formula  symmetry  observed  method  remark  formation energy [eV per atom]
BeMg3SeTe3  Cm, No. 8  -  DFT (r2SCAN)  -  -0.95
Cs3RbLi2P2  Pm, No. 6  -  DFT (LDA)  -  -0.43
KLiCdO2  C2/m, No. 12  -  MACE-MPA-0+D3(BJ) (machine-learned potential)  -  -1.53
GaTe  R3m, No. 160  GaTe (C2/m): formation enthalpy -78 kJ/mol, or -0.40421 eV/atom (298 K, calorimetry)  PET-OMat-S (machine-learned potential)  doubtful: it includes the strain energy of another functional's geometry  -0.35
MgTiTeO6  P312, No. 149  -  DFT (r2SCAN)  -  -2.26
Be2Cd2S3Se  P3m1, No. 156  -  DFT (PBEsol)  -  -0.66
Sr2ZrSnO6  Pm, No. 6  -  DFT (LDA)  doubtful: it includes the strain energy of another functional's geometry  -2.99
In2Ga2Al3Sb7  R3m  -  optB86b-vdW  doubtful: it includes the strain energy of another functional's geometry  -0.10
Na2BiInTe4  P2/m, No. 10  -  DFT (r2SCAN)  -  -0.67
Cd3HgZn2Te6  P3m1, No. 156  -  PET-OMat-S (machine-learned potential)  -  -0.40
Zr3STe5  P3m1, No. 156  -  SCAN+rVV10  -  -1.11
HfPt2Se4Te2  P-3m1, No. 164  -  r²SCAN+rVV10  -  -0.78
Sr3Zn2O5  Immm, No. 71  -  MACE-MPA-0 (machine-learned potential)  -  -2.25
In5Al3Sb8  R3m  -  PET-MAD-S 1.6 (machine-learned potential)  -  -0.23
MgCd5Pt4Au2  I4/mmm, No. 139  -  DFT (r2SCAN)  -  -0.41
RbNaIn2Si2  P4mm, No. 99  -  r²SCAN+SOC  -  -0.01
AuInGa2  P4/mmm  -  hybrid DFT (HSE06)  -  -0.02
SrPbBr4  P4/mmm, No. 123  -  r²SCAN+rVV10  -  -1.92
InSc2Zr  P4/mmm, No. 123  -  PET-MAD-S 1.6 (machine-learned potential)  -  -0.29
ZrTi2TaN4  R3m, No. 160  -  PET-OMAD-S (machine-learned potential)  -  -1.75
Cs3La2ScS6  Cm, No. 8  -  DFT (r2SCAN)  -  -2.09
TaPt2  I4/mmm, No. 139  -  optB86b-vdW  -  -0.75
ZrC2  P6/mmm, No. 191  -  DFT (PBEsol)  -  0.60
Al2GaB2P5  Cm, No. 8  -  DFT (PBEsol)  -  -0.31